Computed values

L12 TiRh3, strontium-on-rhodium substitution, 1 out of 24 / hybrid DFT (HSE06) / substitution energy: 4.01 eV
CuInSiO4 in Imma, Ga substituting for Si, 1 in 6 / DFT (r2SCAN) / substitution energy: 2.49 eV
Fr2BeSe2 in Ibam, Cu substituting for Be, 1 in 6 / hybrid DFT (HSE06) / substitution energy: 1.51 eV
Hf4NiAl in No. 97, zinc-on-aluminum substitution, 1 out of 4 / SG4 / substitution energy: 0.33 eV
SrAuAs in No. 187, zinc-on-gold substitution (site 2 of 2), 1 out of 12 / DFT (r2SCAN) / substitution energy: 0.82 eV
Fr2ZnTe2 in C2/c, I substituting for Te, 1 in 12 / r2SCAN+D3(BJ)-ATM (remark: doubtful) / substitution energy: 0.55 eV
Sn3Ge4 in No. 166, arsenic-on-germanium substitution (site 2 of 4), 1 out of 24 / DFT (LDA) / substitution energy: 0.32 eV
hexagonal indium nitride, fluorine-on-nitrogen substitution, 1 out of 18 / PET-MAD-S 1.6 (machine-learned potential) / substitution energy: -2.58 eV